SCAN+rVV10 run on Fe2TiB4 (space group Immm, no. 71) (remark: doubtful) finished: density of electronic states g(E) within roughly 0.2 eV on either side of the Fermi level = 0.497 states/eV per atom
r²SCAN run on GaInAsSb (space group P4/mmm, no. 123), under 1.5 GPa pressure finished: density of electronic states g(E) within roughly 0.2 eV on either side of the Fermi level = 0.529 states/eV per atom, Fermi velocity averaged over the Fermi surface = 8.340 10⁵ m/s
r²SCAN run on CSi7 (space group P-4m2), +1.5% uniaxial strain along [110] finished: density of electronic states g(E) within roughly 0.2 eV on either side of the Fermi level = 0.023 states/eV per atom, E_strain = 1.862 meV atom⁻¹, applied uniaxial stress (σ > 0 for tension) = 2.354 GPa
DFT-LDA run on Li8Ag (space group I4/mmm, no. 139) finished: density of electronic states g(E) within roughly 0.2 eV on either side of the Fermi level = 0.467 states/eV per atom
OFR2 run on C15 Co2Sc finished: density of electronic states g(E) within roughly 0.2 eV on either side of the Fermi level = 0.906 states/eV per atom, near-E_F spin polarization = -33.27 %, maximum local spin moment = 1.092 Bohr magnetons
GGA-PBEsol run on SnInSb (space group F-43m, no. 216) finished: density of electronic states g(E) within roughly 0.2 eV on either side of the Fermi level = 0.683 states/eV per atom, Fermi velocity averaged over the Fermi surface = 8.954 10⁵ m/s
TASK run on Al2CoIr (space group P4/mmm, no. 123), in the IrCoGa2 lattice finished: density of electronic states g(E) within roughly 0.2 eV on either side of the Fermi level = 0.237 states/eV per atom, Fermi velocity averaged over the Fermi surface = 5.908 10⁵ m/s, near-E_F spin polarization = 48.80 %, maximum local spin moment = 0.583 Bohr magnetons
MVS run on Co2HfSi2 (space group I4/mmm), +2% uniaxial strain along [110] finished: density of electronic states g(E) within roughly 0.2 eV on either side of the Fermi level = 0.594 states/eV per atom